DFT results

Task: estimate the HSE06@PBE result for a 2D form of ordered Zn₀.₂₅Cd₀.₇₅Se (I-42m) (1 layer thick).
Answer: calculated lowest direct band-gap energy E_dir 2.881 eV

Task: estimate the SevenNet-l3i5 (machine-learned potential) result for SnGe3S2Te2 (Pm).
Answer: B0 21 GPa

Q: What does optB88-vdW give for TiTaSi4 (F222)?
A: The electronic density of states near the Fermi level (within about 0.2 eV) is 0.254 states/eV per atom.

Q: What does PBEsol give for ordered Cs₂Sb₁.₅As₀.₅P (Cm) (remark: doubtful: it includes the strain energy of another functional's geometry)?
A: The heat of formation is -0.36 eV atom⁻¹.

Q: What does PBEsol give for tin-site indium (site 2 of 2) in O₃PbSn₂ (P4/nmm) (1/8 substitution) (remark: doubtful: it includes the strain energy of another functional's geometry)?
A: The energy of substitution is 0.48 eV.

Task: estimate the PBE result for LaO₆RbRu₂ (P4/mmm).
Answer: cell parameter a 4.036 angstrom and c 7.736 angstrom

Q: What does PBEsol give for the (11-20) face of ZnSiN₂ (zinc silicon nitride) (P3m1) (7.6 Å thick)?
A: The surface energy γ is 1.21 J m⁻².

Q: What does PET-MAD-S 1.6 (machine-learned potential) give for a sheet of Mo2SeTe3 (Pm) (1 layer) (remark: doubtful: it includes the strain energy of another functional's geometry)?
A: The heat of formation is -0.35 eV atom⁻¹.

Task: estimate the PET-OMAD-S (machine-learned potential) result for the (110) face of CsLiCrO₄ (cesium lithium chromate) (F-43m) (5.8 Å thick).
Answer: surface energy γ 0.19 J m⁻²

Q: What does HSE06@PBE give for the neutral oxygen self-interstitial in LaAlO₃ (lanthanum aluminate) (I4/mcm) (40-atom host supercell)?
A: The calculated width of the largest electronic gap close to EF is 5.721 eV and the calculated energy separation between the highest filled and lowest empty states is 5.721 eV.
As measured, undoped LaAlO3 (amorphous) has a band gap of 5.6 eV.

Task: estimate the r²SCAN result for ordered Rb₀.₅Na₀.₅F (P4/mmm).
Answer: volume per atom 18.5 Å³/atom

Q: What does PBE give for a (100)-oriented t-zirconia surface (3.6 Å thick)?
A: The EA is 2.56 eV.
As measured, ZrO2 (phase not stated) has an electron affinity of 2.5 eV.